Computed values

Crystal; Symmetry; System; Method; Result
Au₆SnGe; Pmm2; -; DFT (PBE); electronic DOS in a window of about ±0.2 eV centered on the Fermi energy 0.277 states/eV per atom
SrC₂N₂S₂; C2/c; -1.6% uniaxial strain parallel to [010]; DFT (PBEsol); "maximum first-shell bond length around carbon 1.188 Å; average strain perpendicular to the loading direction 0.676 %"